Computed values

compound & space group & system & method & result \\
\hline
CaIn4Pd & P21/m, No. 11 & - & DFT (LDA) & density of electronic states g(E) within roughly 0.4 eV on either side of the Fermi level 0.369 states/eV per atom \\
CdSnS2 & P4/mmm & neutral H interstitial, 32-atom cell & rVV10 & density of electronic states g(E) within roughly 0.4 eV on either side of the Fermi level 0.146 states/eV per atom \\
Nb6WZn & I4/mmm, No. 139 & Cu-for-Zn substitution (CuZn), 1 out of 4 & DFT-r2SCAN & density of electronic states g(E) within roughly 0.4 eV on either side of the Fermi level 0.958 states/eV per atom \\
HfTe6TiZr & P3m1, No. 156 & neutral Zr interstitial (Zr_i), 36-atom simulation cell & r2SCAN+SOC & density of electronic states g(E) within roughly 0.4 eV on either side of the Fermi level 0.445 states/eV per atom \\
Ga5IrZr3 & P31m, No. 157 & neutral Ir on the Zr site (IrZr), 27-atom simulation cell & DFT-r2SCAN & density of electronic states g(E) within roughly 0.4 eV on either side of the Fermi level 0.405 states/eV per atom \\
ScCu9Ga2 & C2/m & Cd substituting for Ga, 1 in 6 & DFT-PBEsol & density of electronic states g(E) within roughly 0.4 eV on either side of the Fermi level 0.467 states/eV per atom \\
Fe4NiPt5 & P4/mmm, No. 123 & - & DFT-PBEsol & density of electronic states g(E) within roughly 0.4 eV on either side of the Fermi level 0.983 states/eV per atom; near-EF spin polarization -23.83 %; maximum site-projected spin moment 2.902 Bohr magnetons \\
Al2BaMg6 & P4/mmm, No. 123 & - & DFT-HSE06 & density of electronic states g(E) within roughly 0.4 eV on either side of the Fermi level 0.373 states/eV per atom \\